Task: estimate the GW (G0W0@PBE) result for BrF3 in Cmc21.
Answer: computed bandgap energy 5.30 eV

Q: What does HSE06@PBE give for ordered Ge0.25Si0.75O2 in C2 (+2% equibiaxial strain in (001), other strain components zero)?
A: The computed bandgap energy is 6.50 eV.

Q: What does PBE give for CrCsLiO4 in F-43m (-3% (111) biaxial strain)?
A: The computed bandgap energy is 2.80 eV.

Q: What does vdW-DF give for S3SeSnW in P3m1?
A: The computed bandgap energy is 0.00 eV.

Task: estimate the HSEsol result for O2SnZn in P4mm (pressure: 6 GPa).
Answer: computed bandgap energy 1.22 eV

Task: estimate the HSE06@PBE result for HfSnSe4 in P-3m1 (+1.6% biaxial strain in the (0001) plane).
Answer: computed bandgap energy 0.93 eV

Task: estimate the PBEsol result for ordered Ta0.2Nb0.8C in Amm2.
Answer: computed bandgap energy 0.00 eV

Q: What does PBE give for MnNPSn in P3m1 (uniaxial strain ∥ [1-100]: +0.5%)?
A: The computed bandgap energy is 0.00 eV.

Q: What does LDA give for zincblende AlP (uniaxial strain ∥ [110]: +1.2%)?
A: The computed bandgap energy is 1.35 eV.
Experimentally, unstrained AlP (zincblende, F-43m) has a band gap of 2.42 eV (300 K, indirect).

Task: estimate the PBEsol result for O6PtSr2Te in I4/m (pressure: 6 GPa) (remark: doubtful: the gap is so narrow that the bands may be crossed or inverted).
Answer: computed bandgap energy 0.03 eV

Task: estimate the PBEsol result for Pb3ZrTi2O9 in Pm (-1% uniaxial strain along [010]).
Answer: computed bandgap energy 2.04 eV

Task: estimate the PBE+D3(BJ) result for ordered ZrBr2.5Cl1.5 in P1 (+2.4% (010) biaxial strain).
Answer: computed bandgap energy 2.81 eV

Task: estimate the vdW-DF-C09 result for Cd2MgS4Zn in Cm (at the lattice parameters of MgCd2ZnSe4).
Answer: computed bandgap energy 1.29 eV

Q: What does PBEsol give for Ag3LiS2 in Ibam (+0.75% uniaxial strain along [100])?
A: The computed bandgap energy is 1.39 eV.

Q: What does PBE give for ordered W0.5Mo0.5O3 in Fm-3m (uniaxial strain ∥ [111]: +0.5%)?
A: The computed bandgap energy is 0.22 eV.

Task: estimate the HSEsol result for rutile O2Sn in P4_2/mnm (-2% (001) biaxial strain).
Answer: computed bandgap energy 2.45 eV
As measured, unstrained O2Sn (P42/mnm) has a band gap of 3.6 eV (bulk).